Within DFT-PBE, the (11-20) surface of ferroelectric LiTaO3 in R3c (10.4 Å film) is found to have a VBM depth below vacuum of 6.66 eV.
ferroelectric sodium nitrite was studied in LAK, where its calculated minimum direct band gap equals 3.041 eV. In the lab, it shows an optical gap of 3.14 eV (293 K).